Task: estimate the r2SCAN+rVV10 result for Tl₂HgTe₄ (I4̄2d).
Answer: V/N 35.2 Å^3/atom

Task: estimate the BEEF-vdW against the same mixture result for NaLiLu2O4 (R3m) (compare: mixture).
Answer: ΔE vs. competing-phase mixture (BEEF-vdW) 37 meV per atom

Q: What does r²SCAN give for Lu₂Ni₂Pb (Immm)?
A: The magnetic moment per atom is 0.00 Bohr magnetons per atom.

Task: estimate the r²SCAN result for Ca₂ZnH₆ (Fm3̄m).
Answer: r2SCAN electronic dielectric constant 5.64

Task: estimate the r²SCAN result for Ta₃B₄ (Immm).
Answer: E_f -0.83 eV per atom

Q: What does r²SCAN give for BeSiO3 (Pbcm)?
A: The calculated E_g is 6.39 eV.

Task: estimate the PBE result for SnO (Cmcm).
Answer: magnetic moment per atom 0.00 Bohr magnetons per atom

Task: estimate the r²SCAN result for HfPtGa (P6₃/mmc) (spin polarisation off).
Answer: bulk modulus B 168 GPa

Q: What does r2SCAN+U give for TlNiF₅ (C2/c)?
A: The crystallographic density D_x is 6.13 g/cm^3 and the decomposition energy ΔE_d (compound minus competing phases) is 74 meV per atom.

Task: estimate the r²SCAN result for CePtIn2 (Cmcm).
Answer: crystallographic density D_x 10.07 g/cm^3, decomposition energy ΔE_d (compound minus competing phases) 13 meV per atom, E_coh 4.46 eV per atom and density of states at the Fermi level 0.65 per eV per atom

Task: estimate the PBE result for Hf₂Ir₂Zn (P4/mbm).
Answer: crystallographic density D_x 14.57 g/cm^3, decomposition energy ΔE_d (compound minus competing phases) 126 meV per atom, E_coh 6.36 eV per atom and density of states at the Fermi level 0.71 per eV per atom

Task: estimate the HSE06 result for BaI₂ (Fm3̄m).
Answer: calculated E_g 4.48 eV